Calculated properties

## rhombohedral Cu₂Pt₃(0001) surface in R-3m, rhombohedral, 10.8 Å thick film
N12 results
remark: doubtful
work function: 5.5 eV

## Ni2HfGe2 in P4/nmm, (100) surface, 5.6 Å film
r2SCAN+rVV10 results
work function: 4.5 eV

## trigonal Ag₂Pd₇(10-11) surface in P-31m, trigonal, 10.6 Å thick film
DFT-r2SCAN results
work function: 4.8 eV

## tetragonal Al₃Co(1 0 0) surface in P4₂/mnm, tetragonal, 6.2 Å thick film
DFT (LDA) results
work function: 4.5 eV

## CuSe2, (10-10) film, about 10 Å thick, with S for the outermost Se
DFT-PBEsol results
work function: 5.2 eV

## Hf2PdSi2 in Immm, (100) surface, 5.7 Å film
DFT (LDA) results
work function: 4.1 eV

## tetragonal GaPt₃(1 0 1) surface in I4/mcm, tetragonal, 6.7 Å thick film
DFT-PBEsol results
remark: doubtful: the cells may differ in a second way, such as a distortion that only some of them made, so their differences needn't come from the stated change
work function: 5.3 eV

## monoclinic C₃La₂MoW(0 1 0) surface in Cm, monoclinic, 3.4 Å thick film
DFT-r2SCAN results
work function: 2.0 eV

## tetragonal Mg₂SiSnSr(1 0 0) surface in I4mm, tetragonal, 4.6 Å thick film
DFT-PBEsol results
work function: 3.2 eV

## γ′-trinickel aluminide(3 1 1) surface, 6.4 Å thick film
DFT (LDA) results
work function: 4.8 eV

## Sc3GeTe2 in C2/c, (010) surface, 12.0 Å film
DFT-HSE06 results
work function: 3.5 eV

## Ag2CuAl4 in Imm2, (010) surface, 9.6 Å film
DFT-r2SCAN results
work function: 4.4 eV

## Co2NiCu2 in R-3m, (10-11) surface, 8.5 Å film
DFT-r2SCAN results
work function: 4.5 eV

## Nb₆Ni₇, slab model of the (10-11) surface, approximately 8 Å thick, with Zr on the outermost Nb sites
DFT-PBEsol results
work function: 3.9 eV

## tetragonal Au₂Mg₃Pt(1 0 1) surface in P4/mmm, tetragonal, 9.1 Å thick film
r2SCAN+SOC results
work function: 3.8 eV

## NiAgIn2 in Imm2, (010) surface, 8.6 Å film
HISS results
remark: doubtful: the cells may differ in a second way, such as a distortion that only some of them made, so their differences needn't come from the stated change
work function: 3.9 eV